HSE06 on r²SCAN+rVV10 geometries predicts that a freestanding HfO$_{2}$ membrane with (001) faces and 6 cation layers, derived from the polar oIII polymorph (Pca2_1) (c is the polar axis, positive surface N-doped and negative surface F-doped, each on 1 of its O sites per 26 Å² cell) (remark: not checked against measurements; rough, as the bare film leaves this phase) has an energy change from the bare film (per pair of charges put on the faces, taking up HF and NH3 and giving off H2O, negative if favorable) of 2.722 eV.
LDA on r²SCAN+rVV10 geometries predicts that a freestanding ZrO$_{2}$ membrane with (001) faces and 6 cation layers, derived from the polar oIII polymorph (Pca2_1) (polar axis: c, cell area: 27 Å², H$_{2}$O uptake: 2 per face per cell, face labels: as-cut polarization) (remark: the same calculation in r2SCAN+rVV10 missed its lab check; the film left that phase as it relaxed, and what it became depends on the search; rough, as the bare film leaves this phase) has an energy change from the bare film (per H2O taken up, negative if favorable) of -2.104 eV.
PBEsol on r²SCAN+rVV10 geometries gives a freestanding Hf$_{0.5}$Zr$_{0.5}$O$_{2}$ membrane with (001) faces and 8 cation layers, derived from the polar oIII polymorph (Pca2_1) (P along c, Hf and Zr ordered on alternate planes, F⁻ adsorption on the positive side and F-for-O substitution on the negative side, 1 of each per 26 Å²) (remark: not checked against measurements; rough, as the bare film leaves this phase) an energy change from the bare film (per pair of charges put on the faces, taking up HF and giving off H2O, negative if favorable) of -1.977 eV.